Simulation summary

Within DFT (LDA), CoNiGeSi3 [R3m, No. 160] (+0.8% axial strain in the [0001] direction) is found to have an average DOS within approximately ±0.2 eV of the Fermi level of 0.192 states/eV per atom.
Within MS0, LaInAlGe2 [P3m1, No. 156] (at the lattice parameters of SrInAlGe2) is found to have an average DOS within approximately ±0.2 eV of the Fermi level of 0.441 states/eV per atom.
Within DFT-PBEsol, AgCu7 [P4/mmm, No. 123] is found to have an average DOS within approximately ±0.2 eV of the Fermi level of 0.295 states/eV per atom, a Hill shear modulus of 55.41 GPa, an E_VRH of 148.9 GPa, an elastic stiffness c11 of 244.2 GPa, an elastic stiffness c12 of 93.49 GPa and an elastic stiffness c13 of 143.1 GPa.
Within WC, Pt7Ni [Fm-3m, No. 225] (+2% isotropic strain within the (001) plane) is found to have an average DOS within approximately ±0.2 eV of the Fermi level of 1.737 states/eV per atom, a spin polarization P close to the Fermi level of -26.27 % and a largest atomic spin magnetic moment of 0.948 μB.
Within DFT-PBEsol, ZnRuAs [P-62m, No. 189] is found to have an average DOS within approximately ±0.2 eV of the Fermi level of 0.450 states/eV per atom.
CrC [Fm-3m] (-0.8% biaxial strain in the (110) plane) was studied in r2SCAN+SOC, where its average DOS within approximately ±0.2 eV of the Fermi level equals 0.485 states/eV per atom, its largest atomic spin magnetic moment equals 2.162 μB and its largest magnitude of the atomic orbital moment μL equals 0.022 μB.
LaPd2Si [R-3m] was studied in DFT (LDA), where its average DOS within approximately ±0.2 eV of the Fermi level equals 0.501 states/eV per atom and its mean Fermi speed equals 5.856 10⁵ m/s.
Within r2SCAN+SOC, Ti3Pt4 [I4/mmm] (+1.6% uniaxial strain along [100]) is found to have an average DOS within approximately ±0.2 eV of the Fermi level of 0.712 states/eV per atom.
AuGaSSe [R3m, No. 160] was studied in rVV10, where its average DOS within approximately ±0.2 eV of the Fermi level equals 0.522 states/eV per atom.
Within hybrid DFT (HSE06), BaAl2Ge2 [I4/mmm, No. 139] is found to have an average DOS within approximately ±0.2 eV of the Fermi level of 0.147 states/eV per atom.
Within rSCAN, TiV2Mo [F-43m, No. 216] is found to have an average DOS within approximately ±0.2 eV of the Fermi level of 1.730 states/eV per atom and a mean Fermi speed of 3.652 10⁵ m/s.
Within OFR2, NiAuBi2 [P-3m1] (on the lattice of NiAuSn2) is found to have an average DOS within approximately ±0.2 eV of the Fermi level of 0.408 states/eV per atom.
Within DFT (r2SCAN), Cu3Si2 [R-3m, No. 166] (sheared by +3.38% between the [0001] and [1-100] axes) is found to have an average DOS within approximately ±0.2 eV of the Fermi level of 0.252 states/eV per atom, an E_strained − E_unstrained of 2.767 meV per atom and a shearing stress (τ) of 2.083 GPa.
HfZrMoIr [P4mm, No. 99] was studied in DFT-PBEsol, where its average DOS within approximately ±0.2 eV of the Fermi level equals 0.837 states/eV per atom, its mean Fermi speed equals 3.261 10⁵ m/s, its elastic stiffness c11 equals 216.2 GPa, its elastic stiffness c12 equals 220.6 GPa, its elastic stiffness c13 equals 141.4 GPa and its elastic stiffness c33 equals 303.3 GPa.
Within vdW-DF, LuCoSi [P4/nmm, No. 129] is found to have an average DOS within approximately ±0.2 eV of the Fermi level of 0.764 states/eV per atom.
Within DFT-PBEsol, Ti2GeSi3 [Pmm2, No. 25] is found to have an average DOS within approximately ±0.2 eV of the Fermi level of 0.476 states/eV per atom, a direction-averaged Drude plasma frequency of 5.750 eV and an orientationally averaged ρλ figure of merit of 9.827 10⁻¹⁶ Ω m².
Within DFT (r2SCAN), HfIn3N4 [Pm-3m, No. 221] (-0.8% isotropic strain within the (110) plane) is found to have an average DOS within approximately ±0.2 eV of the Fermi level of 0.263 states/eV per atom, an E_strained − E_unstrained of 1.400 meV per atom and an avg. in-plane stress (+ = tension) of -2.208 GPa.
Within HISS, Nb4SnC2P [P-6m2] (on the lattice of Nb4GaC2P) is found to have an average DOS within approximately ±0.2 eV of the Fermi level of 0.302 states/eV per atom.
Within mBEEF, PdNiAgSn [I-4m2, No. 119] (at the lattice parameters of PdNiCuSn) is found to have an average DOS within approximately ±0.2 eV of the Fermi level of 0.414 states/eV per atom, a mean Fermi speed of 6.949 10⁵ m/s and a largest atomic spin magnetic moment of 0.000 μB.
CuO [P42/mmc, No. 131] was studied in DFT (LDA), where its average DOS within approximately ±0.2 eV of the Fermi level equals 0.565 states/eV per atom and its mean Fermi speed equals 2.930 10⁵ m/s.
Within DFT (r2SCAN), Mg2CoZn2Hg [C2/m] (on the lattice of Mg2CoZn2Cu) is found to have an average DOS within approximately ±0.2 eV of the Fermi level of 0.423 states/eV per atom.
Within WC, Pt5SnSb [P4/mmm, No. 123] is found to have an average DOS within approximately ±0.2 eV of the Fermi level of 0.441 states/eV per atom.
PtAg2Zn3 [P4/mmm] was studied in DFT (r2SCAN), where its average DOS within approximately ±0.2 eV of the Fermi level equals 0.254 states/eV per atom.
SrCa2Cu [P4mm] was studied in DFT-PBEsol, where its average DOS within approximately ±0.2 eV of the Fermi level equals 0.934 states/eV per atom, its mean Fermi speed equals 3.291 10⁵ m/s, its Hill shear modulus equals 12.60 GPa, its E_VRH equals 31.96 GPa, its elastic stiffness c11 equals 50.53 GPa and its elastic stiffness c12 equals 5.71 GPa.